Computed values

LuAl in Pm-3m (-0.8% [001] uniaxial strain) was studied in SCAN+rVV10, where its DOS near EF (about ±0.2 eV) equals 0.356 states/eV per atom, its avg. Fermi velocity vF equals 6.750 10⁵ m/s, its strain energy per atom equals 0.475 meV atom⁻¹ and its stress along the uniaxial loading direction (positive for tension) equals -0.668 GPa.
Within LDA, B5N4Sb in I-4 is found to have a calculated smallest valence-to-conduction band gap at the same k-point of 2.755 eV.
Mg2RuH6 in Fm-3m was studied in GGA-PBEsol, where its mass density equals 3.649 g/cm^3, its mean nearest-neighbour (NN) spacing equals 1.819 Å, its length of lattice vector a equals 6.569 Å and its Mg-site bond length averaged over the 12 nearest neighbours equals 2.323 Å.
Within MACE-MPA-0 (machine-learned potential), AlTi5 in P-6m2 (P = 10 GPa) is found to have a cell volume per atom of 16.1 Å^3/atom.
Within GGA-PBEsol, Mg2CdZnTe4 in P3m1 (remark: without LO-TO splitting) is found to have a highest Γ-point phonon frequency of 277 cm⁻¹.
vacancy-ordered double perovskite caesium hexachloroplatinate (P = 4 GPa) was studied in GGA-PBEsol, where its length of lattice vector a equals 9.571 Å, its mass density equals 5.104 g/cm^3, its mean nearest-neighbour (NN) spacing equals 2.552 Å, its shortest Pt–neighbor distance in the first coordination shell equals 2.314 Å, its longest Pt bond length in the first coordination shell equals 2.314 Å and its volume change equals -16.92 %. Experiment gives Cs2PtCl6 (Fm-3m) at ambient pressure a density of 4.197 g/cm³. Experiment gives Cs2PtCl6 (cubic, Fm-3m) at ambient pressure a = 10.19 Å (powder X-ray diffraction).
Within PET-MAD-S 1.6 (machine-learned potential), TiRh3 in Pm-3m ([111] axis strained by +3%, remaining dimensions unchanged) (remark: without LO-TO splitting) is found to have a highest Γ-point phonon frequency of 222 cm⁻¹.
Within HSE06, YNi2Ga in R-3m is found to have a Debye temperature from elastic constants of 329.4 K.
Within r²SCAN, YScZn4 in C2/m (on the lattice of YScAg4) is found to have a min. optical phonon freq. at Γ (imag. as negative) of -58.03 cm⁻¹.
Within GGA-PBEsol, Ta3Mn in P4/mmm is found to have a cell volume per atom of 15.8 Å^3/atom.
Within LDA, Cu2Al3 in P-3m1 (under +3.6% shear between [11-20] and [0001]) is found to have a min. optical phonon freq. at Γ (imag. as negative) of 125.2 cm⁻¹.
Mg5Se2STe2 in Cm was studied in PBEsol+D3(BJ), where its average electron effective mass equals 0.19 m0.
Within HSE06, CdIn4P4Se in R3m (under +1.2% shear between [1-100] and [11-20]) (remark: without LO-TO splitting) is found to have a highest Γ-point phonon frequency of 331 cm⁻¹.
Within GGA-PBEsol, Nb4N2PAs in P-6m2 is found to have a mass density of 7.787 g/cm^3, a mean nearest-neighbour (NN) spacing of 2.284 Å, a length of lattice vector a of 3.262 Å, a c lattice constant of 11.70 Å and a Nb-site bond length averaged over the 3 nearest neighbours of 2.181 Å.
In2GaAlP3Sb in Cm (biaxially strained by -1% in the (001) plane) was studied in LDA, where its calculated Eg equals 0.16 eV.
Within PET-OMat-S (machine-learned potential), Sr2AlFeO6 in Fm-3m (remark: not the ground state) is found to have a Debye temperature from elastic constants of 520.0 K.
Sc4Au3Cd in R-3m (P = 3 GPa) was studied in HSE06, where its DOS near EF (about ±0.2 eV) equals 0.480 states/eV per atom.
hexagonal Sb2Te in P-3m1 (-1.6% uniaxial strain along [1-100]) was studied in r2SCAN+D3(BJ), where its min. optical phonon freq. at Γ (imag. as negative) equals 23.85 cm⁻¹.
TaMnRh2 in P4/mmm was studied in GGA-PBEsol, where its DOS near EF (about ±0.4 eV) equals 0.828 states/eV per atom, its near-EF spin polarization equals -21.30 %, its highest zone-center phonon frequency of the computed cell equals 255.0 cm⁻¹ and its maximum site-projected spin moment equals 2.355 μ_B.
VPtSi in P6_3/mmc was studied in GGA-PBEsol, where its magnetization M equals 0.13 μB per atom.
Within WC, Hf3C2N in I4/mmm is found to have a DOS near EF (about ±0.2 eV) of 0.201 states/eV per atom.
FrLiHgTeSe in C2221 was studied in r²SCAN (remark: without LO-TO splitting), where its highest Γ-point phonon frequency equals 283 cm⁻¹.
Rb2NaZrOF5 in I4mm was studied in optPBE-vdW, where its formation energy equals -3.34 eV/atom.
RbAg2RhF6 in R-3 (+1.6% biaxial strain in the (11-20) plane, other dimensions held) was studied in HSE06, where its calculated Eg equals 3.61 eV.
Within GGA-PBEsol, Ga2AlN2P in Imm2 is found to have a cell volume per atom of 13.7 Å^3/atom.
Within OFR2, Nb2Co3Al in Cmmm (remark: doubtful: it includes the strain energy of another functional's geometry) is found to have a formation energy of -0.21 eV/atom.
Within SevenNet-0 (machine-learned potential), PdSbAs in Pmn2_1 (biaxially strained by +0.8% in the (001) plane) (remark: doubtful: it relaxed to a cell whose proportions differ from the given one's by over 8%; without LO-TO splitting) is found to have a highest Γ-point phonon frequency of 185 cm⁻¹.
Within HSE06, Sn3HfO8 in Immm (on the lattice of Sn3GeO8) is found to have a calculated smallest valence-to-conduction band gap at the same k-point of 4.371 eV.
Hf3Mo2Pd in P4/mmm was studied in GGA-PBEsol, where its B0 equals 171 GPa.
Within PET-OMAD-S (machine-learned potential), SrPtP2 in P2/m (remark: without LO-TO splitting) is found to have a highest Γ-point phonon frequency of 409 cm⁻¹.
Within rVV10, HfZrSe2Te2 in P-3m1 (remark: without LO-TO splitting) is found to have a highest Γ-point phonon frequency of 232 cm⁻¹.
Ca2PtAuP2 in P-6m2 (biaxially strained by +3% in the (001) plane) was studied in LAK, where its DOS near EF (about ±0.2 eV) equals 0.214 states/eV per atom.